Computed values

Q: What does r2SCAN+rVV10 give for CoSi (110)/InGaSb₂ (100) [zincblende (110)] (remark: this method failed a lab check: work of separation)?
A: The work of separation is 1.51 J/m².

Task: estimate the r2SCAN+rVV10 result for Pm-3m TiIr3(100) on Pa-3 RuS2(100) (remark: this method failed a lab check: work of separation).
Answer: work of separation 3.39 J/m²

Q: What does r2SCAN+rVV10 give for P63/mmc Nb2AlC(0001) on P4/nmm WO3(001) (remark: this method failed a lab check: work of separation)?
A: The work of separation is 2.78 J/m².

Q: What does r2SCAN+rVV10 give for Pnna BiTaO4(010) on Pmc21 InGaN2(010) [wurtzite (10-10)]?
A: The work of separation is 1.21 J/m², the shortest distance across is 2.21 Å and the interface dipole is -1.52 eV.

Q: What does r2SCAN+rVV10 give for CaO₂ (001)/cubic GeTe (100)?
A: The work of separation is 0.65 J/m², the shortest distance across is 1.72 Å and the interface dipole is 0.16 eV.

Q: What does r2SCAN+rVV10 give for TaO₂ (100)/CuAl₂ (110)?
A: The work of separation is 1.60 J/m², the shortest distance across is 1.84 Å and the contact potential is 0.65 eV.

Q: What does r2SCAN+rVV10 give for Co₂B (110)/hexagonal Co (10-10)?
A: The work of separation is 5.11 J/m², the shortest distance across is 2.04 Å and the contact potential is -0.42 eV.

Q: What does r2SCAN+rVV10 give for I-42m Cu2WS4(001) on Fm-3m TbN(100)?
A: The work of separation is 0.50 J/m², the shortest distance across is 3.08 Å and the interface dipole is 0.84 eV.

Q: What does r2SCAN+rVV10 give for ZrSe₂ (0001)/rhombohedral Ga₂O₃ (0001)?
A: The work of separation is 0.41 J/m², the shortest distance across is 2.86 Å and the interface dipole is -0.63 eV.

Q: What does r2SCAN+rVV10 give for CuTe (001)/Fe (110)?
A: The work of separation is 1.51 J/m², the shortest distance across is 2.51 Å and the contact potential is -0.42 eV.

Task: estimate the r2SCAN+rVV10 result for P63/mmc V2AlC(0001) on Pnnm PtO2(100) (remark: this method failed a lab check: work of separation).
Answer: work of separation 5.90 J/m²

Task: estimate the r2SCAN+rVV10 result for La (001)/B-ended HfB₂ (0001).
Answer: work of separation 4.40 J/m², work of adhesion (at most twice the metal's surface energy) 1.68 J/m², contact angle 0 degrees and spacing 2.12 Å

Task: estimate the r2SCAN+rVV10 result for Ru (0001)/HoTl (111).
Answer: work of separation 3.10 J/m², shortest distance across 2.44 Å and contact potential 2.24 eV

Task: estimate the r2SCAN+rVV10 result for Sb (0001)/BaO-ended BaZrO₃ (001) (remark: this method failed a lab check: a work of adhesion's change between two substrates).
Answer: work of separation 0.31 J/m² and work of adhesion (at most twice the metal's surface energy) 0.31 J/m²

Q: What does r2SCAN+rVV10 give for CoAl₂O₄ (100)/LiF (100)?
A: The work of separation is 0.78 J/m², the shortest distance across is 1.76 Å and the interface dipole is 0.73 eV.

Task: estimate the r2SCAN+rVV10 result for Ag₂SO₄ (001)/HfSe₂ (0001).
Answer: work of separation 0.35 J/m², shortest distance across 2.90 Å and interface dipole 0.59 eV

Q: What does r2SCAN+rVV10 give for TiAlN₂ (001) [rock salt (100)]/VN (100)?
A: The work of separation is 3.62 J/m², the shortest distance across is 2.02 Å and the contact potential is -2.17 eV.

Task: estimate the r2SCAN+rVV10 result for Cu (001)/β-gallia-structured Ga₂O₃ (100) (remark: this method failed a lab check: a work of adhesion's change between two substrates).
Answer: work of separation 0.85 J/m², work of adhesion (at most twice the metal's surface energy) 0.85 J/m² and contact angle 125 degrees

Task: estimate the r2SCAN+rVV10 result for Pm-3m BaMoO3(100) on I4/mmm Ba2SnO4(001) (remark: this method failed a lab check: work of separation).
Answer: work of separation 2.86 J/m²

Q: What does r2SCAN+rVV10 give for Pm-3m Ni3Ge(100) on Fm-3m Ir(100)?
A: The work of separation is 5.57 J/m², the shortest distance across is 2.37 Å and the contact potential is -0.53 eV.

Task: estimate the r2SCAN+rVV10 result for Pnma SrRuO3(100) on Pnma LaCrO3(100) (remark: this method failed a lab check: work of separation).
Answer: work of separation 3.53 J/m²

Q: What does r2SCAN+rVV10 give for Bi₂S₃ (100)/CdSnP₂ (110)?
A: The work of separation is 0.60 J/m², the shortest distance across is 2.13 Å and the interface dipole is -0.73 eV.

Q: What does r2SCAN+rVV10 give for SiO₂ (110) (I-42d)/ferroelectric orthorhombic ZrO₂ (100)?
A: The work of separation is 3.12 J/m², the shortest distance across is 1.64 Å and the interface dipole is 1.40 eV.

Q: What does r2SCAN+rVV10 give for Fm-3m ScS(100) on P63/mmc Pm(0001)?
A: The work of separation is 1.51 J/m², the shortest distance across is 2.79 Å and the contact potential is -0.64 eV.